| Formula | System | Method | Remark | Permeation energy barrier ΔE_perm (top of the easiest pathway through the glass, with the free gas as zero) [eV] | Migration barrier from the lowest-energy site to the highest saddle point on the most favorable path through the glass [eV] |
|---|---|---|---|---|---|
| low-density non-crystalline SiO₂ | one He atom, at the migration bottleneck of one glass model, inside a ring with 9 Si and 9 O members, centred 2.86 Å from the nearest atom before gas insertion, tightest contact 2.88 Å from guest He to host O | r²SCAN on r²SCAN+rVV10 geometries | not checked against measurements; the glass is a bond-switching model | 0.02 | 0.02 |